Compound, Symmetry, Method, Remark, Top optical phonon [cm⁻¹]
ordered Hg0.5Zn0.5Se0.5Te0.5, "P3m1, #156", PET-MAD-S 1.6 (machine-learned potential), without LO-TO splitting, 203